Calculated properties

Compound & Symmetry & System & Method & Work function Φ [eV] \\
\hline
Ca$_{2}$Ga$_{3}$ & Immm, orthorhombic & (010)-oriented surface & r2SCAN meta-GGA & 3.69 \\
B$_{4}$Ta$_{2}$Zr & Immm, orthorhombic & (100)-oriented surface & r2SCAN meta-GGA & 4.01 \\
Si$_{3}$Ti$_{2}$ & Fmmm, orthorhombic & (012)-oriented surface & r2SCAN meta-GGA & 4.33 \\
Sc$_{5}$Te & P4/mmm, tetragonal & (001)-oriented surface & r2SCAN+rVV10 & 3.86 \\
La$_{3}$Sn & Pm-3m, cubic & (221)-oriented surface & r2SCAN meta-GGA & 2.65 \\
ThCr2Si2-type Co$_{2}$LaSi$_{2}$ & - & (001)-oriented surface & r2SCAN meta-GGA & 1.76 \\
Pd$_{5}$Se$_{4}$ & P2$_{1}$/c, monoclinic & (001)-oriented surface & r2SCAN+rVV10 & 5.34 \\
Ge$_{2}$MgTb$_{2}$ & P4/mbm, tetragonal & (100)-oriented surface & r2SCAN meta-GGA & 3.86 \\